The point defect Sr_In in ZnInGaO4 (indium gallium zinc oxide) [R3m, rhombohedral] was studied in HSE, where its distance from the Sr atom to its nearest neighbour, O (charge +1) equals 2.37 Å and its displacement of the Sr atom from the lattice site (charge +1) equals 0.23 Å.

The point defect Sr_Y in YAG garnet was studied in DD-RSH-CAM (remark: this charge state isn't settled), where its distance from the Sr atom to its nearest neighbour, O (charge +3) equals 2.38 Å and its displacement of the Sr atom from the lattice site (charge +3) equals 0.08 Å.

The point defect Sr_Si in zircon-type ZrSiO4 was studied in HSE (remark: this charge state isn't settled), where its distance from the Sr atom to its nearest neighbour, O (charge 0) equals 2.19 Å, its displacement of the Sr atom from the lattice site (charge 0) equals 0.80 Å, its distance from the Sr atom to its nearest neighbour, O (charge -2) equals 2.15 Å and its displacement of the Sr atom from the lattice site (charge -2) equals 0.87 Å.

Within r²SCAN, the point defect Sr_W in WO3 (tungsten trioxide) [P2_1/c, monoclinic] is found to have a distance from the Sr atom to its nearest neighbour, O (charge +4) of 2.39 Å, a displacement of the Sr atom from the lattice site (charge +4) of 0.43 Å, a distance from the Sr atom to its nearest neighbour, O (charge +2) of 2.33 Å, a displacement of the Sr atom from the lattice site (charge +2) of 0.38 Å, a distance from the Sr atom to its nearest neighbour, O (charge 0) of 2.31 Å and a displacement of the Sr atom from the lattice site (charge 0) of 0.34 Å.